DFT results

Task: estimate the PBEsol result for the (111) surface of Co6BSn2 (Fm-3m) (12.9 Å film).
Answer: surface energy 1.98 J/m2

Task: estimate the EAM (force field) result for the (110) surface of TaMo₁₀ intermetallic (C2/m) (12.4 Å thin film).
Answer: surface energy 2.60 J/m2

Task: estimate the PBEsol result for the (001) surface of TiNbSi₄ (titanium niobium silicide) (C2/m) (14.3 Å thin film).
Answer: surface energy 1.74 J/m2

Q: What does HISS give for the (110) surface of AgSnBi intermetallic (I4mm) (11.9 Å thin film) (remark: doubtful: it includes the strain energy of another functional's geometry)?
A: The surface energy is 0.36 J/m2.

Q: What does r²SCAN give for the (110) surface of Ba2CdTeO6 (Fm-3m) (11.8 Å film)?
A: The surface energy is 1.12 J/m2.

Q: What does PBEsol give for the (110) surface of Co5GeSi4 (P4/m) (9.1 Å film)?
A: The surface energy is 1.63 J/m2.

Q: What does optB88-vdW give for the (110) surface of Ti₃Mo intermetallic (Imma) (9.0 Å thin film) (remark: doubtful: it includes the strain energy of another functional's geometry)?
A: The surface energy is 2.11 J/m2.

Q: What does r²SCAN give for the (110) surface of Hf₃Se (hafnium selenide) (Cmcm) (10.1 Å thin film)?
A: The surface energy is 1.76 J/m2.

Task: estimate the HSE06 result for the (101̄0) surface of MgY₂Rh₃ intermetallic (P3̄m1) (4.0 Å thin film) (remark: doubtful: it includes the strain energy of another functional's geometry).
Answer: surface energy 1.56 J/m2

Q: What does LDA give for the (112̄0) Al₃InP₂Sb₂ surface (P3m1) (4.2 Å thin film) (remark: doubtful: it includes the strain energy of another functional's geometry)?
A: The surface energy is 0.59 J/m2.

Q: What does r²SCAN+D3(BJ) give for the (100) surface of In₂Ga₂AlSb₅ (indium gallium aluminum antimonide) (I4̄m2) (8.9 Å thin film) (remark: doubtful: it includes the strain energy of another functional's geometry)?
A: The surface energy is 0.62 J/m2.

Q: What does rev-vdW-DF2 give for the (001) surface of WRh₃ intermetallic (Pmmn) (4.7 Å thin film) (remark: doubtful: it includes the strain energy of another functional's geometry)?
A: The surface energy is 2.75 J/m2.

Q: What does MACE-MPA-0 (machine-learned potential) give for the (11-20) surface of Pt2NiCuAl6 (P3m1) (6.2 Å film)?
A: The surface energy is 1.27 J/m2.

Q: What does LDA give for the (0001) surface of Ca₃InN₃ (calcium indium nitride) (P6₃/m) (10.0 Å thin film) (remark: doubtful: it includes the strain energy of another functional's geometry)?
A: The surface energy is 0.75 J/m2.

Q: What does LDA give for the (112̄0) MoRbTeO₆ surface (P312) (10.7 Å thin film) (remark: doubtful: it includes the strain energy of another functional's geometry)?
A: The surface energy is 0.26 J/m2.

Task: estimate the r²SCAN result for the (112̄0) TlGeSbBr₆ surface (P312) (14.3 Å thin film).
Answer: surface energy 0.09 J/m2